Computed values

The band of the antisymmetric Ir-C stretch of CH bonded to two C and Ir (mixed with the rock of CH2 bonded to two C; the lower in wavenumber of 2 such; one mode per cell) at the reacting site after the step O-H* + Ir(EtCp)(cod) → O-Ir(cod)* + EtCpH (cod = 1,5-cyclooctadiene) on α-cristobalite SiO2(101) slab bearing 4.9 single silanols (≡Si-OH) per square nanometer of surface (1.6 nm² per periodic cell) was studied in rev-vdW-DF2 (remark: the product may have lower forms), where its mean length of the stretching bonds equals 2.085 Å.